RPBE predicts that an adsorbed Au monomer on Cu(111) stretched biaxially by 3% (remark: not checked against measurements) has a minimum activation energy for surface diffusion by hopping of 0.072 eV.
RPBE gives a single W adatom on Ru(0001) with 0.25 ML Zn substituted into the top layer (remark: not checked against measurements; the added element's arrangement is assumed) a minimum activation energy for surface diffusion by hopping of 1.752 eV.
DFT-PBEsol predicts that a single osmium atom on the (100) face of platinum (remark: the same calculation in r2SCAN+rVV10 missed its lab check on barriers; the adatom is metastable, as it's lower once it enters or rearranges the surface) has a minimum activation energy for surface diffusion by hopping of 1.689 eV and an E<sub>exch</sub>, barrier for swapping with a top-layer atom of 0.068 eV.